Computed values

[r2SCAN with HSE06 band edges] Bi2MgS4 [C2/m], S vacancy, site 4i at 0.17 0 0.68 (remark: further charges may be stable): emission bandwidth at 300 K for hole capture by a center of charge 0 = 0.38 eV
[r2SCAN+rVV10 with HSE06 band edges] tin fluoride (Sn3F8) [P21/c], chlorine incorporated on the fluorine sublattice, 4e (0.31, 0.04, 0.14) (remark: further charges may be stable): emission linewidth at 300 K for electron capture by the +1 charge state = 0.68 eV
[r2SCAN with HSE06 band edges] B-Ta2O5, ruthenium incorporated on the tantalum sublattice (remark: further charges may be stable): no. of unpaired e⁻ (charge +3) = 0.00, no. of unpaired e⁻ (charge +2) = 1, no. of unpaired e⁻ (charge +1) = 2, no. of unpaired e⁻ (charge 0) = 3, no. of unpaired e⁻ (charge -1) = 2, no. of unpaired e⁻ (charge -2) = 1
[r2SCAN] aluminum ruthenium oxide (AlRuO4) [P21/c], (010) slab, terminated by 2 O over AlRu: surface energy per unit area = 1.35 J/m^2
[r2SCAN with HSE06 band edges] MgSiAsP [I212121], arsenic vacancy defect: emission linewidth at 300 K for electron capture by the +1 charge state = 0.30 eV
[DD-RSH-CAM] Mg3CaGeN4 [Cm], nitrogen vacancy defect, Wyckoff position 2a (0.73, 0, 0.33) (remark: further charges may be stable): transition level ε(+3/+2) measured from the VBM = 0.51 eV, transition level ε(+3/+2) measured down from the CBM = 2.39 eV, transition level ε(+2/+1) measured from the VBM = 0.76 eV, transition level ε(+2/+1) measured down from the CBM = 2.14 eV, transition level ε(+1/0) measured from the VBM = 2.88 eV, transition level ε(+1/0) measured down from the CBM = 0.02 eV
[r2SCAN+rVV10] Ba2PdS3 [Immm], (011) surface, ending in half a plane of S over Pd and, on the other side, ending in half a plane of S over Ba: mean surface energy γ = 0.80 J/m^2, mean surface stress (f_xx + f_yy)/2 (tension positive) = -0.8 N/m
[HSE06] (11-20) hexagonal NdPO4 surface, terminated by half a layer of O over half a layer of O, half a layer of Nd2P2, half a layer of O, 2 O, half a layer of O and NdP, from the bulk band edges (remark: 4f levels left out): ionization potential (IP) = 8.62 eV
[r2SCAN] NiPt4 [I4/m], (110) surface, ending in Ni over Pt and, on the other side, ending in Pt over Pt and Pt: mean surface energy γ = 2.10 J/m^2, mean surface stress (f_xx + f_yy)/2 (tension positive) = 2.5 N/m
[r2SCAN+rVV10] Ba2SiSe4 [P21/m], neutral silicon vacancy defect, Si-rich limit: change in total magnetic moment = 0.0 Bohr magnetons
[r2SCAN with HSE06 band edges] yttrium fluoride (YF3) [P-3c1], hafnium incorporated on the yttrium sublattice (remark: further charges may be stable): no. of unpaired e⁻ (charge +1) = 0.00, no. of unpaired e⁻ (charge 0) = 1, no. of unpaired e⁻ (charge -2) = 1
[r2SCAN] strontium bismuth oxide (SrBiO3) [P21/c]: computed minimum direct band gap = 1.44 eV, computed fundamental gap including spin–orbit effects = 0.62 eV